{"formula": "Lu₂MoO₆", "sg": "#121", "case": "(101) surface plane, 7.7 Å thin film", "xc": "PBEsol", "electron affinity [eV]": 3.27}
{"formula": "Zr₂TaGe₂", "sg": "#127", "case": "(100) surface plane, 6.9 Å thin film", "xc": "r2SCAN", "work function [eV]": 3.77}
{"formula": "ScPdP", "sg": "#157", "xc": "r²SCAN+D3(BJ)", "density of states within about 0.4 eV of the Fermi level [states/eV per atom]": 0.208}
{"formula": "Ta₄ZnGaC₂", "sg": "#187", "case": "Cd incorporated on the Ga sublattice, site fraction 1/4", "xc": "r²SCAN+rVV10", "substitution energy [eV]": 0.93}
{"formula": "V₂CSn MAX phase", "case": "(112̄0) surface plane, 7.7 Å thin film", "xc": "HISS", "remark": "doubtful: it includes the strain energy of another functional's geometry", "surface energy [J/m²]": 2.00}
{"formula": "LiNbO3-type ZnTiO3", "sg": "R3c", "case": "Mn substituting for Zn, 25% Mn", "xc": "PBEsol", "net spin moment of the cell [μB]": 5.001, "largest spin moment on one atom [μB]": 4.248}
{"formula": "La₃NiAlS₇", "sg": "#173", "case": "Au incorporated on the Ni sublattice, site fraction 1/4", "xc": "HSE06", "remark": "not the ground state", "computed widest gap near the Fermi level [eV]": 1.433, "computed gap between filled and empty levels [eV]": 0.503, "net spin moment of the cell [μB]": 5, "largest spin moment on one atom [μB]": 1.514}
{"formula": "ordered Ba₀.₅Sr₀.₅", "sg": "#164", "case": "(101̄0) surface plane, 14.7 Å thin film", "xc": "LDA", "remark": "doubtful: it includes the strain energy of another functional's geometry", "surface energy [J/m²]": 0.39}
{"formula": "PuSb", "sg": "Fm-3m", "case": "W substituting for Pu, 25% W", "xc": "AM05", "density of states within about 0.4 eV of the Fermi level [states/eV per atom]": 2.761, "spin polarisation near the Fermi level [%]": 80.85, "net spin moment of the cell [μB]": 16.87, "largest spin moment on one atom [μB]": 5.080}
{"formula": "half-Heusler NiMnSb", "sg": "F-43m", "xc": "r2SCAN", "density of states within about 0.4 eV of the Fermi level [states/eV per atom]": 0.316, "spin polarisation near the Fermi level [%]": 52.62, "largest spin moment on one atom [μB]": 3.955, "experimental value": "ordered moment = 3.85 μB (half-Heusler, for Mn, spin moment only, XMCD sum rules)"}
{"formula": "SrMg₂Pt", "sg": "#160", "case": "In incorporated on the Mg sublattice (site 2 of 2), doped with 6.25% indium", "xc": "MS-B86bl", "density of states within about 0.4 eV of the Fermi level [states/eV per atom]": 0.545}
{"formula": "Ca2OsInO6", "sg": "P21/c", "case": "neutral F interstitial, 40-atom cell", "xc": "HSE06", "remark": "not the ground state", "computed gap between filled and empty levels [eV]": 0.756, "net spin moment of the cell [μB]": 11, "largest spin moment on one atom [μB]": 1.663}
{"formula": "cubic perovskite BaMoO₃", "case": "Br incorporated on the O sublattice, site fraction 1/24", "xc": "MS1", "density of states within about 0.4 eV of the Fermi level [states/eV per atom]": 0.409}
{"formula": "Mg₂Ag₃In", "sg": "#164", "xc": "PBEsol", "bulk modulus [GPa]": 80}
{"formula": "MgLa2Ga2", "case": "(100) film, about 8 Å thick (on the ordered crystal's own axes)", "xc": "HSE06", "work function [eV]": 2.95}
{"formula": "K₂CdO₂", "sg": "#60", "case": "(010) surface plane, 9.2 Å thin film", "xc": "r²SCAN+D3(BJ)-ATM", "computed band gap [eV]": 1.58}
{"formula": "Mg₂CdZnO₄", "sg": "#115", "case": "Ag incorporated on the Zn sublattice, site fraction 1/8", "xc": "MACE-MPA-0 (machine-learned potential)", "substitution energy [eV]": 3.05}
{"formula": "AgCu₂", "sg": "#12", "case": "neutral vacant Cu site (site 3 of 3), 36 atoms per supercell", "xc": "HSE06", "density of states within about 0.4 eV of the Fermi level [states/eV per atom]": 0.244}
{"formula": "In₂AlSb₃", "sg": "#59", "case": "neutral interstitial F, 24-atom cell, μi = μi(pure element)", "xc": "LDA", "defect formation energy [eV]": -3.39}
{"formula": "SrMo6S8", "sg": "R-3", "case": "Br substituting for S (3-fold site), 1 in 16", "xc": "OFR2", "density of states within about 0.4 eV of the Fermi level [states/eV per atom]": 0.467}
{"formula": "BaFeO₆I", "sg": "#149", "case": "(112̄0) surface plane, 5.2 Å thin film", "xc": "r2SCAN", "remark": "not the ground state", "surface energy [J/m²]": 0.72}
{"formula": "TiNbAu8", "sg": "P4/m", "xc": "MS1", "remark": "doubtful: it includes the strain energy of another functional's geometry", "energy of formation [eV per atom]": -0.26}
{"formula": "TaW₆Mo", "sg": "#123", "case": "neutral W-on-Mo antisite, 32 atoms per supercell", "xc": "r2SCAN", "density of states within about 0.4 eV of the Fermi level [states/eV per atom]": 0.378}
{"formula": "InGaAlP₃", "sg": "#36", "case": "(110) surface plane, 3.9 Å thin film", "xc": "HSE06", "computed smallest direct gap [eV]": 3.159}